Computed values

With HSE, we obtain for neutral Si_Cu (site 4 of 4) in InCu6Si [Pmm2, #25] (32-atom cell, from the pure elements) (remark: doubtful: it includes the strain energy of another functional's geometry) a defect formation energy of 0.72 eV.
With r²SCAN+SOC, we obtain for neutral C_i in NiPd3Sb8 [R-3, #148] (24-atom cell, from the pure elements) (remark: doubtful: it includes the strain energy of another functional's geometry) a defect formation energy of 3.51 eV.
With r²SCAN+rVV10, we obtain for a neutral Ti-on-W antisite in W2TiMoTe8 [P-6m2] (36-atom cell, from the pure elements) a defect formation energy of -1.37 eV.
Calculations on neutral v_Cu in Ga7Cu2Y3 [C2/m, #12] (36-atom cell, from the pure elements) with r²SCAN yield a defect formation energy of 0.47 eV.
With SevenNet-0+D3(BJ) (machine-learned potential), we obtain for neutral v_In (site 3 of 3) in Ga2In3Y3N8 [Pm, #6] (32-atom cell, from the pure elements) a defect formation energy of 5.61 eV.
Calculations on a neutral Fe-on-Ge antisite in Hf6FeGe2 [P31m] (27-atom cell, from the pure elements) with PET-OMat-S (machine-learned potential) yield a defect formation energy of 1.90 eV.
Calculations on neutral v_Se (site 3 of 3) in Zn4Mg4S5Se3 [P3m1, #156] (48-atom cell, from the pure elements) with r²SCAN+rVV10 yield a defect formation energy of 4.00 eV.
Calculations on neutral Cu_i in Pt5SSe4Te5 [P3m1, #156] (45-atom cell, from the pure elements) with HSE (remark: doubtful: it includes the strain energy of another functional's geometry) yield a defect formation energy of 0.91 eV.